Calculated properties

When the a-Si0.7Ti0.3O2/4H-SiC insulator-semiconductor interface is calculated with dielectric-dependent PBE0 (remark: a learned potential made the glass), the theoretical gate dielectric bandgap is 7.212 eV.